transition-state theory on rev-vdW-DF2//r2SCAN+rVV10 predicts that bis(ethylcyclopentadienyl)ruthenium adsorbed on a full inhibitor layer of (3-aminopropyl)triethoxysilane (bound by APTES + H* → SiC7H18NO2* + C2H6O; 1.4 per nm²) on amorphous SiO2 surface bearing 4.1 OH groups per nm² (1.45 nm² surface unit cell, gas-phase pressure of 10 Pa) (remark: not checked against measurements; one patch of a glass that a learned potential made; the slab has a lower form; with estimated vibrations) has a log10 of the equilibrium fractional coverage by the intact molecule, ignoring reactions (250 °C) of -7.7.

r2SCAN ΔSCF gives an In atom (with a share of the trapped electrons; neighbours O at 2.08, 2.15 and 2.33 Å; nearest metal Zn at 2.64 Å; 1.46 Å from the defect) at an O vacancy holding one H (charge -1; as H on metal; the missing O was bonded to 1 In, 1 Ga and 1 Zn; nearest metals In at 1.5 Å, Ga at 1.7 Å, Zn at 1.9 Å, Zn at 3.4 Å and Zn at 3.4 Å) in amorphous InGaZnO4 of low density (5.24 g/cm³) (remark: not checked against measurements; a learned potential made the glass; metals trap two of the electrons, and in HSE06 such forms are almost never as stable as charge +1; without the cell's charged background, about 0.2 eV higher per unit of positive charge) a core-level In 3d binding-energy shift (relative to its element's mean in the defect-free film) of -0.42 eV.